Simulation summary

| crystal | space group | system | method | remark | result |
|---|---|---|---|---|---|
| ordered Ge<sub>0.5</sub>Si<sub>2.5</sub>N<sub>4</sub> | Pm | -0.75% biaxial strain parallel to (001) | PET-OMAD-S (machine-learned potential) | - | energy relative to the unstrained cell 1.602 meV/atom; mean in-plane stress, positive in tension -3.199 GPa |
| germanium carbide | Imm2 | - | r²SCAN+rVV10 | doubtful | density of states within about 0.2 eV of the Fermi level 0.293 states/eV per atom |
| CdZnSSe | Pmm2 | +0.8% biaxial strain parallel to (001) | Stillinger-Weber (force field) | - | energy relative to the unstrained cell 1.026 meV/atom; mean in-plane stress, positive in tension 0.861 GPa |
| Zn3SeTe2 | P3m1 | - | PBE+D3(BJ) | - | bulk modulus 53 GPa |
| WSTe | P-6m2 | +1.2% uniaxial strain along [11-20] | PBE+D3(BJ) | - | volume 20.6 Å³/atom |
| niobium monophosphide | P6<sub>3</sub>/mmc | NiAs-type input structure | PET-OMat-S (machine-learned potential) | - | volume 16.1 Å³/atom |
| Ta2Nb2AsP3 | C2 | -2% uniaxial strain along [100] | PBE | - | volume 16.2 Å³/atom |
| BeZn<sub>5</sub>S<sub>5</sub>Te | P3m1 | - | PBE | - | volume 20.6 Å³/atom |